Simulation summary

Cd₄BiTeSBr in I4̄m2, #119 by rVV10 => formation energy -0.3 eV/atom